At the DFT-r2SCAN level, monoclinic Ag1 As4 Cu1 Na10 (P2/m) (remark: doubtful) shows a mean electron mass of 0.17 electron masses.